DFT results

With PET-OMat-S (machine-learned potential), we obtain for LaPtNiSi2 [I4mm] (remark: without LO-TO splitting) a highest Γ-point phonon frequency of 316 cm-1.
Calculations on SrZrO2 [R3m] with r²SCAN (remark: without LO-TO splitting) yield a highest Γ-point phonon frequency of 534 cm-1.
Calculations on Hf3WO8 [Cmmm] with MACE-MPA-0 (machine-learned potential) (remark: without LO-TO splitting) yield a highest Γ-point phonon frequency of 709 cm-1.
Calculations on YScN2 [P4/mmm] with PET-MAD-S 1.6 (machine-learned potential) (remark: without LO-TO splitting) yield a highest Γ-point phonon frequency of 514 cm-1.
With PET-MAD-S 1.6 (machine-learned potential), we obtain for WMoSi4 [Cmmm] (remark: without LO-TO splitting) a highest Γ-point phonon frequency of 436 cm-1.
With GGA-PBE, we obtain for Al2PAs [R3m] (remark: without LO-TO splitting) a highest Γ-point phonon frequency of 432 cm-1.
Calculations on MnFe6 [C2/m] with MEAM (force field) (remark: without LO-TO splitting) yield a highest Γ-point phonon frequency of 237 cm-1.
Calculations on SnGeSb2Te5 [Cm] with PET-OMAD-S (machine-learned potential) (remark: without LO-TO splitting) yield a highest Γ-point phonon frequency of 146 cm-1.
With GGA-PBEsol, we obtain for MnFeNi [P3m1] (remark: without LO-TO splitting) a highest Γ-point phonon frequency of 344 cm-1.
With GGA-PBE, we obtain for NbMo5 [P2/m] (remark: without LO-TO splitting) a highest Γ-point phonon frequency of 258 cm-1.
With PET-OMat-S (machine-learned potential), we obtain for CoNiB [Ima2] (remark: without LO-TO splitting) a highest Γ-point phonon frequency of 505 cm-1.
With GGA-PBE, we obtain for Ga5P4As [Cm] (remark: without LO-TO splitting) a highest Γ-point phonon frequency of 364 cm-1.
Calculations on AgCu2Sn [Ama2] with PET-OMat-S (machine-learned potential) (remark: without LO-TO splitting) yield a highest Γ-point phonon frequency of 186 cm-1.
Calculations on FeNiTe2 [P-3m1] with GGA-PBEsol (remark: without LO-TO splitting) yield a highest Γ-point phonon frequency of 233 cm-1.
With DFT-LDA, we obtain for Ga3PAsSb [Imm2] (remark: without LO-TO splitting) a highest Γ-point phonon frequency of 339 cm-1.
With MACE-MPA-0 (machine-learned potential), we obtain for CoPtNiAl3 [C2/m] (remark: without LO-TO splitting) a highest Γ-point phonon frequency of 346 cm-1.